DFT results

Fe3Pd5 in Pmm2 / DFT (PBE) / average volume per atom 14 Å^3/atom
Ge5SiN8 in F-43m, +1.5% uniaxial strain along [001] / DFT-LDA / calculated E_g 1.6 eV
tetragonal Ga3AlP4 in P-4m2, No. 115 / DFT (PBEsol) / arithmetic mean of the Voigt and Reuss shear moduli 51.18 GPa / modulus of elasticity (Hill average) 127.9 GPa / C11 162.9 GPa / C12 31.47 GPa / C13 61.52 GPa
trigonal PbGe3 in P3m1, No. 156 / DFT (PBEsol) / average volume per atom 27 Å^3/atom
orthorhombic KLaZr2O6 in Amm2, No. 38 / DFT-LDA (remark: doubtful) / electron effective mass 0.71 m0
Ba2HfPbO6 in P4/mmm / MACE-MPA-0 (machine-learned potential) / bulk elastic modulus 127 GPa
tetragonal TiNb3Co4 in P4/mmm, No. 123, biaxially strained by +1% in the (001) plane / PW91 / magnetization M 0.8 μB per atom
AlB5N4P2 in Amm2, at 4.5 GPa / PBE+D3(BJ) / electron effective mass 0.21 m0